DFT results

| formula | system | functional | remark | result |
|---|---|---|---|---|
| a-InGaZnO4 model prepared by cooling at 3 K/ps | Zn atom (bonded to 5 O at 2.02 to 2.10 Å), sample 3, generated by quenching, no defect introduced | r2SCAN | such values missed their lab check; a learned potential made the glass | ⁶⁷Zn NQCC (C_Q) 14.4 MHz; asymmetry ηQ of the quadrupole coupling tensor 0.41 |
| amorphous 1:1:4 indium-gallium-zinc oxide | Zn atom (bonded to 5 O; 3.15 Å from the defect) at an O vacancy holding one H (charge -1; as H on metal; the missing O was bonded to 1 In, 1 Ga and 1 Zn; nearest metals Ga at 2.0 Å, In at 2.1 Å, Zn at 2.4 Å, In at 3.2 Å and Zn at 3.5 Å) | HSE06 on r2SCAN geometries | such values missed their lab check; a learned potential made the glass; it may ionize in a larger cell; metals trap two of the electrons, and in HSE06 such forms are almost never as stable as charge +1 | ⁶⁷Zn NQCC (C_Q) -9.1 MHz |
| amorphous In-Zn oxide (In:Zn = 1:5) | Zn atom (bonded to 4 O; 3.69 Å from the defect) at an O vacancy holding two H (charge +2; as one H on metal and a hydroxyl; the missing O was bonded to 3 In; nearest metals In at 2.1 Å, In at 2.2 Å, In at 2.9 Å, Zn at 3.5 Å and In at 3.6 Å) | LAK on r2SCAN geometries | such values missed their lab check; a learned potential made the glass | ⁶⁷Zn NQCC (C_Q) -18.1 MHz |
| amorphous 1:3:6 indium-gallium-zinc oxide | Zn atom (bonded to 4 O; 3.31 Å from the defect) at interstitial H (charge -1; as a hydroxyl; nearest metals Zn at 2.5 Å, Ga at 2.5 Å, In at 2.6 Å, Zn at 2.6 Å and Zn at 2.9 Å) | r2SCAN | such values missed their lab check; a learned potential made the glass; metals trap two of the electrons, and in HSE06 such forms are almost never as stable as charge +1; includes a lasting rearrangement of the glass | ⁶⁷Zn NQCC (C_Q) 32.2 MHz; asymmetry ηQ of the quadrupole coupling tensor 0.17 |
| amorphous In-Zn mixed oxide with a molar In-to-Zn ratio of 1:3 | Zn atom (bonded to 5 O at 1.98 to 2.46 Å), sample 1, generated by quenching, no defect introduced | r2SCAN | such values missed their lab check; a learned potential made the glass | ⁶⁷Zn NQCC (C_Q) 9.9 MHz; asymmetry ηQ of the quadrupole coupling tensor 0.51 |
| amorphous 1:1:2 indium-gallium-zinc oxide | Zn atom (bonded to 4 O; 3.69 Å from the defect) at an O vacancy holding one H (charge -1; as H on metal; the missing O was bonded to 2 In and 2 Zn; nearest metals Zn at 1.6 Å, In at 1.9 Å, Zn at 2.3 Å, In at 2.8 Å and Zn at 3.5 Å) | HSE06 on r2SCAN geometries | such values missed their lab check; a learned potential made the glass; metals trap two of the electrons, and in HSE06 such forms are almost never as stable as charge +1 | ⁶⁷Zn NQCC (C_Q) 15.4 MHz |